Q: What does LDA give for Ta3ZrW2 (P4/mmm) (+1% uniaxial strain along [001])?
A: The volume per atom is 17.3 Å³/atom.

Q: What does r2SCANh give for Ge1 O4 Si1 (P1) ((100) plane strained biaxially by +0.5%)?
A: The calculated Eg^dir is 6.163 eV.

Q: What does PBEsol give for ZnHg5Te6 (I222)?
A: The density of states within about 0.4 eV of the Fermi energy is 0.068 states/eV per atom.

Q: What does MACE-MPA-0 (machine-learned potential) give for Al2 Ga2 S1 Se2 Te3 (P1)?
A: The arithmetic mean of the Voigt and Reuss shear moduli is 16.68 GPa, the E_Hill is 41.73 GPa, the maximum zone-centre vibrational frequency of the computational cell is 421.3 cm^-1, the ΔE_mix vs. Cm GaAlS₂Se and Cm GaAlTe₂Se is 16.58 meV atom⁻¹, the Poisson's ratio from the Hill-averaged bulk and shear moduli is 0.251 and the polycrystalline longitudinal sound velocity is 3.393 km s⁻¹.

Q: What does BEEF-vdW give for Cd1 In2 O6 Zn2 (R3m) (remark: doubtful: it includes the strain energy of another functional's geometry)?
A: The E_f is -1.39 eV per atom.

Q: What does HSE06 give for Ac1 Al1 Li2 S1 Se3 (Cm)?
A: The calculated E_gap is 3.09 eV.

Q: What does PET-MAD-S 1.6 (machine-learned potential) give for C1 N1 V1 W3 (Imm2) ((010) plane strained biaxially by -3%)?
A: The lowest zone-centre optic mode frequency (negative when imaginary) is 111.3 cm^-1.

Q: What does LDA give for Ru1 Ti2 (P3̄m1)?
A: The magnetic moment is 0.00 Bohr magnetons per atom.

Q: What does LDA give for Cd2Ge2P3Sb (C2) (remark: doubtful: it includes the strain energy of another functional's geometry)?
A: The E_f is -0.02 eV per atom.

Task: estimate the HSE06 result for Ge2 In1 O7 Sc1 (C2) (in the YScGe₂O₇ lattice).
Answer: calculated Eg^dir 4.500 eV

Task: estimate the HSE12 result for Cu1 In1 Sn1 (P4/nmm).
Answer: calculated E_gap 0.00 eV

Q: What does r2SCAN give for In2 Nb1 V5 (I4/mmm)?
A: The volumetric mass density is 7.574 g/cm³, the mean nearest-neighbour (NN) spacing is 2.678 angstrom, the lattice constant a is 4.520 angstrom, the length of lattice vector c is 12.39 angstrom, the average distance between Nb and its 9 nearest neighbours is 2.668 angstrom and the average distance between V and its 9 nearest neighbours is 2.719 angstrom.

Task: estimate the HSE06 result for Ag1 Al1 Li1 Sc1 (F4̄3m).
Answer: arithmetic mean of the Voigt and Reuss shear moduli 54.07 GPa, E_Hill 131.9 GPa, elastic modulus C11 117.8 GPa, elastic modulus C12 59.00 GPa, elastic modulus C44 81.26 GPa and Poisson's ratio from the Hill-averaged bulk and shear moduli 0.220

Task: estimate the r2SCAN result for Ag2 As3 Cu1 Sr3 (R32) ((101̄0) plane strained biaxially by -2%).
Answer: calculated E_gap 0.00 eV

Task: estimate the r2SCAN+D3(BJ) result for Al2 I2 S1 Se1 (P1̄).
Answer: volume per atom 31.3 Å³/atom

Task: estimate the vdW-DF-cx result for Ag1 Ta2 (P4/nmm) (remark: doubtful: it includes the strain energy of another functional's geometry).
Answer: E_f 0.13 eV per atom

Q: What does PBEsol give for Ru1 Te1 Zr1 (F4̄3m)?
A: The elastic modulus C44 is 64.78 GPa, the Poisson's ratio from the Hill-averaged bulk and shear moduli is 0.312, the polycrystalline longitudinal sound velocity is 5.325 km s⁻¹, the transverse acoustic velocity vT in polycrystalline form is 2.782 km s⁻¹ and the Debye temperature ΘD from the average sound velocity is 339.1 K.

Task: estimate the PBEsol result for Au1 Ba2 Pt1 (Amm2).
Answer: density of states within about 0.2 eV of the Fermi energy 0.543 states/eV per atom and average vF 5.255 10⁵ m/s

Q: What does r2SCAN give for Al4 As3 Sb1 (Pmm2) ((001) plane strained biaxially by +1%)?
A: The calculated Eg^dir is 1.218 eV.

Q: What does PBEsol give for Hg4 S1 Te3 (Pmm2) (remark: without LO-TO splitting)?
A: The highest Γ-point phonon frequency is 231 cm^-1.

Task: estimate the PBEsol result for Mg1 O2 Zn1 (Pmmn) (pressurized to 8 GPa).
Answer: lowest zone-centre optic mode frequency (negative when imaginary) 140.3 cm^-1, orientation-averaged phonon thermal conductivity at 300 K 17.37 W/mK and average lattice thermal conductivity of the isotopically pure crystal at 300 K 17.74 W/mK

Task: estimate the PBEsol result for Bi1 O2 S1 Sc1 (P4mm).
Answer: electron effective mass 0.31 m0

Q: What does LDA give for C1 Mo3 N3 Ti1 (Pm3̄m)?
A: The volume per atom is 9.7 Å³/atom.

Task: estimate the HSE06 result for Ga2 In1 N1 Sb2 (Imm2).
Answer: calculated E_gap 0.00 eV